Calculated properties

rutile SnO2 (P42/mnm), Ga on Sn's site next to Zn on Sn's site, charge -2, spin 1/2, about Cs symmetry, nucleus: Sn with 6 O at 1.99 to 2.11 Å, 3.71 Å from the atom with the most spin by HSE (remark: the isotropic part lacks core polarization) -> ¹¹⁹Sn isotropic hyperfine parameter 8.72 MHz, ¹¹⁹Sn dipolar hyperfine coupling T (A∥ = a_iso + 2T) -0.47 MHz
zinc-blende GaAs (F-43m), Ga on As's site next to Ga on As's site, charge -1, spin 1/2, about C1 symmetry, nucleus: As with 4 Ga at 2.45 to 2.47 Å, 3.99 Å from the atom with the most spin by HSE (remark: sensitive to the k-mesh; rough, as it's sensitive to the k-mesh; the isotropic part lacks core polarization; in a test radical the isotropic part was over 25% off the all-electron value) -> arsenic-75 hyperfine tensor eigenvalue with the smallest absolute value 7.21 MHz, principal HFCC A(⁷⁵As), intermediate in magnitude 8.25 MHz, ⁷⁵As hyperfine principal component Azz (largest in magnitude) 51.9 MHz
zinc-blende GaP (F-43m), Pt on Ga's site, charge -3, atom: Ga with 4 P at 2.30 to 2.39 Å, 3.8 Å from the defect by PBEsol ΔSCF on r2SCAN geometries (remark: such values missed their lab check, which had only other elements; one k-point can split like atoms by about 0.3 eV) -> binding-energy shift of the Ga 2p photoemission peak from its position in the defect-free material -1.02 eV
trimethylsilylated α-cristobalite SiO₂(101) with 2.4 OSiMe3 and 2.4 OH per nm², etch step (*O)Si(CH3)3 + HF(g) + NH3(g) → *OH + NH3(g) + SiF(CH3)3(g) (HF breaking the last Si-O back bond, with NH3 as the proton's relay), 1.63 nm² cell by ωB97M-V//r2SCAN+rVV10 with a CCSD(T) cluster correction (remark: not checked against measurements) -> reaction energy from the separated reactants to the separated products -0.26 eV, reaction energy to the adsorbed products, referenced to the separated reactants, excluding desorption -1.28 eV, ΔE_des for both gaseous products 1.03 eV
wurtzite AlN with Zn on 16.7% of the cation sites and Ti on 16.7% of the cation sites, (0001) film at -2% biaxial strain, one quasi-random Al32Zn8Ti8N48 cell, lowest unconstrained path found for polarization reversal in 48 formula units by r²SCAN (remark: not checked against measurements) -> barrier height for polarization switching 87.5 meV per formula unit
Ru (P63/mmc), W-O pair (W on Ru's site and interstitial O), 96-site supercell, 1.92 Å apart, sharing no host neighbours, O beside 3 Ru by r²SCAN -> d_min(O-Ru) 1.87 Å
monoclinic HfO2 (P21/c), Sc on Hf's site next to interstitial Li, in its lowest form at each charge by HSEsol (remark: not checked against measurements) -> defect relaxation volume in charge state +1 at EF = E_VBM 1.1 Å³, ΔV_rel (q = +1, EF = EC) 2.9 Å³
N at the fcc Au Σ5 (210)[001] symmetric tilt GB, one solute atom per 0.76 nm² by GGA-PBEsol (remark: only its sign in r2SCAN was checked against measurements) -> free-surface minus interface segregation energy per solute atom (Rice-Wang, negative = embrittling), with the solute at its as-cleaved surface site -0.82 eV